Computed values

Within r²SCAN, pyrochlore bismuth ruthenium oxide is found to have a crystal elongation from the Wulff construction of 1, a Wulff shape flatness of 1, a mean specific surface energy of the Wulff polyhedron of 0.952 J/m², an E_form (5 nm NP) of -1.133 eV/atom and a Wulff shape sphericity Ψ of 0.96.
Within PBEsol, Au7Hg (space group Fm-3m) is found to have a density ρ of 18.83 g/cc, a decomposition energy ΔEd (compound minus competing phases) of 12 meV/atom and a DOS at the Fermi level of 0.33 per eV per atom.
Sn2La5O12 (space group C2/m) was studied in r²SCAN, where its V/N equals 15.9 Å3/atom.
The (20-1) surface of Pt6Si5 (space group P2_1/m) was studied in RPBE, where its WF equals 4.76 eV.